Simulation summary

- Ir(111), with a quarter layer of O in fcc hollows (2×2), surface Ir atom (bonded to H and 9 Ir; 1.2 Å below the adsorbate-free surface's top heavy atom; one of 2 alike) beside reacted GeH4 (split into GeH2 (on Ir) and 2 × H (on Ir)), coverage 0.98 per nm²: r2SCAN ΔSCF on r2SCAN+rVV10 geometries (remark: its lab check passed, but had no case like this; other products may be lower) EB(Ir 4f7/2) (EF = 0, calibrated to one experimental line) 60.41 eV, Ir 4f7/2 binding energy shift relative to the substrate peak -0.40 eV, initial-state contribution to the Ir 4f7/2 core-level shift relative to the substrate peak -0.59 eV, final-state term of ΔEB(Ir 4f7/2) relative to the substrate peak 0.19 eV